{"compound": "GeIn3SbSe7", "space_group": "P3m1", "method": "rVV10", "minimum optical phonon frequency ω_min at the Γ point (imaginary modes negative) [cm^-1]": -71.94}
{"compound": "RhCo", "space_group": "P-3m1", "method": "SevenNet-0 (machine-learned potential)", "formation energy per atom [eV/atom]": 0.1}
{"compound": "Ru2Rh", "space_group": "Cmcm", "method": "DFT-PBE", "electronic density of states near the Fermi level (within about 0.2 eV) [states/eV per atom]": 0.831}
{"compound": "Ti2HfCN2", "space_group": "I4/mmm", "method": "DFT-r2SCAN", "formation energy per atom [eV/atom]": -1.6}
{"compound": "YAlS3", "space_group": "Pm-3m", "system": "at 2.5 GPa", "method": "DFT-PBEsol", "remark": "doubtful", "electronic density of states near the Fermi level (within about 0.2 eV) [states/eV per atom]": 0.119}
{"compound": "GdBSiO5", "space_group": "P3_121", "method": "PBE+U", "highest spin moment of any atom [μ_B]": 6.840}
{"compound": "ordered Ge0.5Si0.5O2", "space_group": "Cmmm", "system": "+4.5% [010]/[100] shear strain", "method": "rSCAN", "calculated Eg [eV]": 3.4}
{"compound": "NaAgH2O2", "space_group": "Pm", "method": "SevenNet-l3i5 (machine-learned potential)", "formation energy per atom [eV/atom]": -0.9}